Simulation summary

| formula | symmetry | case | theory | remark | result |
|---|---|---|---|---|---|
| cubic Rh | Fm-3m, No. 225 | interstitial H at the 1/2⟨110⟩ 60° dislocation, Burgers vector b = 1/2⟨110⟩, ξ = ⟨110⟩, glide on (111), linear defect density of 1 per 8.0 Å | RPBE on PBEsol geometries | the same calculation in r2SCAN missed its lab check in other metals | defect–dislocation binding energy, positive for attraction 0.21 eV |
| Al | Fm-3m | Ru-O pair (Ru on Al's site and interstitial O), 108-site supercell, 4.35 Å apart, sharing 1 host neighbour, O beside 4 Al | PBEsol on rescaled r²SCAN geometries | not checked against measurements; takes r2SCAN's k-mesh correction, which is too large for this functional; may not be converged with the k-mesh | Eb (positive if bound) 0.034 eV |
| gas-phase reaction IrF6 + SiH4 → IrHF5 + SiH3F | - | - | ωB97M(2)//PBE0-D3(BJ) | not checked against measurements | 298 K reaction enthalpy -127.9 kJ mol⁻¹ |
| gas-phase reaction CH2CHNCH2 → CH2CH + CH2N | - | - | ωB97M(2)//PBE0-D3(BJ) | not checked against measurements | ΔHr(T = 298 K) 372.3 kJ mol⁻¹ |
| Si-terminated bare CoSi2(111) surface (outermost trilayer Si-Co-Si) | - | surface Co atom (bonded to 7 Si, and to S of the adsorbate; 0.6 Å below the adsorbate-free surface's top heavy atom) beside intact adsorbed SO2, areal coverage of 0.91 per square nanometer | PBEsol ΔSCF on r²SCAN+rVV10 geometries | its lab check passed, but had no case like this; its calibration, in a metal, may not carry over | Co 2p3/2 XPS peak position on a Fermi-referenced binding-energy scale calibrated with one measured line 778.74 eV |
| bare Ge(001)-2×1 surface | - | reaction Sn (adatom) + Ge (top layer) → Sn (top layer) + Ge (adatom) (incorporation of an adatom), lateral cell area of 2.56 nm² | rev-vdW-DF2//r²SCAN+rVV10 | not checked against measurements | E_inc (negative = favorable) 0.13 eV |
| BPSG with an atomic ratio B:P:Si = 3:2:14 (modeled as Si28B6P4O75) | - | one Cl2 molecule, site of lowest insertion energy in one supercell, nearest atom of the unperturbed glass 2.87 Å from its center, tightest contact Cl–O 2.40 Å | r²SCAN on r²SCAN+rVV10 geometries | not checked against measurements; the glass is a bond-switching model | gas insertion energy E_ins (w.r.t. the free gas, negative for binding) 0.12 eV |
| a-In-Ga-O (cation ratio In:Ga = 1:2) | - | Ga atom (neighbours O at 1.87, 1.89 and 1.90 Å; H at 1.55 Å; nearest metal In at 3.02 Å; 1.55 Å from the defect) at interstitial H (charge -1; as H on metal; nearest metals Ga at 1.5 Å, In at 3.0 Å, In at 3.0 Å, Ga at 3.1 Å and Ga at 3.2 Å) | r²SCAN | such values missed their lab check; a learned potential made the glass; usually not the lowest form at this charge; the sign means little, as η is near 1 | C_Q (e²qQ/h) of ⁷¹Ga 25.1 MHz; electric field gradient asymmetry parameter 0.93 |
| hexagonal tungsten nickel phosphide (WNiP) | P-62m, No. 189 | geometry optimized at the r²SCAN level | r²SCAN + Boltzmann transport with a constant mean free path | this method missed its lab check | apparent carrier density 1/(e·abs(⟨RH⟩)) at 295 K 1.29 ×10²² cm⁻³; carrier Hall mobility normalised to a mean free path of 1 nm at 295 K 3.09 cm2/V·s |
| gas-phase dissociative electron attachment e⁻ + Mo(PMe3)2 → Mo(PMe3)⁻ + PMe3 | - | - | ωB97M-V//ωB97X-D3(BJ) | not checked against measurements | minimum energy thermochemically required for the reaction at 0 K 0.90 eV |
| Ga2O3 in the amorphous state | - | Ga atom (bonded to 6 O; 3.27 Å from the defect) at an O vacancy holding two H (charge +2; as one H on metal and a hydroxyl; the missing O was bonded to 3 Ga; nearest metals Ga at 1.8 Å, Ga at 1.8 Å, Ga at 2.6 Å, Ga at 3.1 Å and Ga at 3.5 Å) | HSE06 on r²SCAN geometries | such values missed their lab check; a learned potential made the glass | C_Q (e²qQ/h) of ⁷¹Ga 7.5 MHz |
| pristine RuAl (110) facet | - | surface Ru atom (bonded to 6 Al and 4 Ru, and to Cl of the adsorbate; 0.1 Å above the adsorbate-free surface's top heavy atom; one of 2 alike) beside reacted SiH2Cl2 (split into ClSi (on Ru), 2 × H (on Ru) and Cl (on Al and Ru)), areal coverage of 1.00 per square nanometer | RPBE ΔSCF on r²SCAN+rVV10 geometries | its lab check passed, but had no case like this; other products may be lower | Ru 3d5/2 core-level shift with respect to the substrate line 0.00 eV |
| distorted, bare (100) slab of cubic TaN | - | surface Ta atom (bonded to 5 N, and to Cl of the adsorbate; 0.6 Å below the adsorbate-free surface's top heavy atom; one of 4 alike) beside intact adsorbed HfCl4, areal coverage of 0.65 per square nanometer | r²SCAN+rVV10 | the thin slab distorts; the surface is metastable, as it has a lower form | shortest Ta-N bond distance 2.21 Å; distance from Ta to its farthest bonded N neighbor 2.30 Å; distance from surface Ta to the bonded Cl atom of the adsorbate 2.53 Å |
| Ti at the coincidence interface of Cu(111) with Ti(0001) | - | one solute atom per 0.66 nm², matched at 4:3 surface cells, rotated by 30°, Ti strained by -0.6% and -0.6% | r²SCAN | not checked against measurements; an idealized interface, with no sites tried inside the Ti; the conductor would break within itself first | E_seg^FS, solute from a bulk substitutional site in Cu to the Cu fracture surface (negative = binding) -0.03 eV |
| orthorhombic zirconium silicide (ZrSi2) | Cmcm, No. 63 | point defect P_Si, Si (4c), 1NN: Si, 2.60 Å | LAK + defect scattering theory | not checked against measurements | Tr(Δρ0)/(3c) (c → 0) 7.94 μΩ cm per at.% |
| MoH(EtCp)2 adsorbed on Mo(110) | - | - | rev-vdW-DF2 | this method missed its lab check | E_form (ref. Mo(s), CH4(g), H2(g)) 9.67 eV |
| an adlayer of SiF on Si-terminated TaSi2(10-12) | - | 1.53 nm² cell | r²SCAN+rVV10//rev-vdW-DF2 | not checked against measurements | adlayer energy of formation normalized per adsorbate, 0.7 adsorbates per nm², reference gases HF, SiH4 and H2 -1.83 eV; adlayer energy of formation normalized per adsorbate, 2.0 adsorbates per nm², reference gases HF, SiH4 and H2 -1.89 eV; adlayer energy of formation normalized per adsorbate, 3.9 adsorbates per nm², reference gases HF, SiH4 and H2 -1.85 eV; adlayer energy of formation normalized per adsorbate, 7.9 adsorbates per nm², reference gases HF, SiH4 and H2 -1.64 eV; adlayer energy of formation normalized per adsorbate, 9.8 adsorbates per nm², reference gases HF, SiH4 and H2 -1.46 eV |
| tetragonal (P42/nmc) phase of HfO2 doped with Mn on 6.25% of cation sites, with 3.12% of the O sites vacant for charge compensation | - | fully relaxed Hf30Mn2O62 supercell, one special quasi-random structure | r²SCAN+rVV10 | the tetragonal cell is distorted, and is tetragonal only on average | crystallographic density 10.158 g/cc; effective phonon frequency of the polar modes 258 cm^-1 |
| Au/Ta(110) surface alloy with 0.25 ML Au in the top layer | - | - | r²SCAN+rVV10 | the added element's arrangement is assumed | work function 4.6 eV |
| SiF2 adsorbed on Si-terminated C54-TiSi2(111) | - | - | detailed balance with unit sticking on RPBE//rev-vdW-DF2 | the same calculation in rev-vdW-DF2 missed its lab check on binding energies | base-10 logarithm of the desorption rate constant in s⁻¹ at 200 °C 4.5; base-10 logarithm of the desorption rate constant in s⁻¹ at 300 °C 6.5; base-10 logarithm of the desorption rate constant in s⁻¹ at 400 °C 7.9 |
| near-interfacial V_O in model 2 of an amorphous SiO2/InGaZnO4 bilayer, both layers amorphous | - | mixed Si/Zn coordination (1 Si, 2 Zn), 0.5 Å inside a-SiO2 from interface 2 | HSE | one site in one model | total spin moment in charge state +1 1 μB; nearest Zn–Zn spacing across the vacancy for q = +1 3.48 Å; largest Hirshfeld atomic magnetic moment, on Si, in charge state +1 0.55 μB |
| pristine copper (111) substrate | - | Se atom (bonded to 2 H, and to Cu of the surface) of intact adsorbed H2Se, areal coverage of 1.14 per square nanometer | RPBE ΔSCF on r²SCAN+rVV10 geometries | not checked against measurements | work-function-corrected Se 3d5/2 binding energy shift vs. Se with 2 bonded H neighbours in H2Se vapour (Φ of the adsorbate-free surface added) -1.59 eV |
| isolated Na⁰–Ni⁰ atom pair | - | classical trajectories on the repulsive branch of the lowest potential curve found, at the stated c.m. energy | scalar-relativistic CCSD(T) | not checked against measurements; less sure, as one determinant describes the pair poorly | MTCS at 100 eV 2.67 Å²; MTCS at 300 eV 1.55 Å²; MTCS at 1000 eV 0.729 Å²; MTCS at 3000 eV 0.337 Å² |
| amorphous phase of In-Ga-Zn-O with 2:1:1 cation stoichiometry | - | In atom (with a share of the trapped electrons; neighbours O at 2.15, 2.19, 2.41, 2.41 and 2.47 Å; nearest metal In at 2.86 Å; 1.87 Å from the defect) at an O vacancy (charge 0; the missing O was bonded to 3 In and 1 Ga; nearest metals In at 1.5 Å, In at 1.9 Å, Ga at 2.4 Å, In at 2.8 Å and Zn at 3.2 Å) | LAK ΔSCF on r²SCAN geometries | not checked against measurements; a learned potential made the glass; includes a lasting rearrangement of the glass | In 3d core-level shift (CLS) from the mean In binding energy in the pristine film 0.11 eV |